Computed values

amorphous ZrO₂ with a largely disordered Au₃Al overlayer, with 4.5 O/nm² at the interface
functional: r2SCAN meta-GGA
remark: a learned potential made the glass; this method failed its lab check
effective work function: 4.841 eV

TiZn on amorphous ZrO2
functional: r2SCAN meta-GGA
remark: a learned potential made the glass; this method failed a lab check: effective work function on HfO₂
effective work function: 3.856 eV

largely disordered Ba3Al on amorphous HfO2 with 4.5 O/nm² between them
functional: r2SCAN meta-GGA
remark: a learned potential made the glass; this method failed its lab check
effective work function: 3.393 eV

amorphous ZrO₂ with a crystalline CuPt overlayer
functional: r2SCAN meta-GGA
remark: a learned potential made the glass; this method failed its lab check
effective work function: 5.133 eV

largely disordered Ag3Tl on amorphous HfO2
functional: r2SCAN meta-GGA
remark: a learned potential made the glass; this method failed its lab check
effective work function: 4.203 eV

amorphous HfO₂ with an InMo overlayer
functional: r2SCAN meta-GGA
remark: a learned potential made the glass; this method failed a lab check: effective work function on HfO₂
effective work function: 4.010 eV

amorphous HfO₂ with a BaHf overlayer
functional: r2SCAN meta-GGA
remark: a learned potential made the glass; this method failed a lab check: effective work function on HfO₂
effective work function: 3.375 eV

amorphous SiO₂ with a Cd₃Bi overlayer
functional: r2SCAN meta-GGA
remark: a learned potential made the glass
effective work function: 3.927 eV
work function of the separated electrode: 4.080 eV
unrelaxed work of separation: 0.048 J/m^2